Formula  System  Theory  Remark  Minimum segregation energy over all sites, referenced to an interstitial site in bulk RuAl (negative = attractive) [eV]
RuAl (CsCl prototype), Σ5 (210)[001] symmetric tilt grain boundary, interstitial C  A = 1.19 nm² per solute  PBEsol  not checked against measurements  -0.67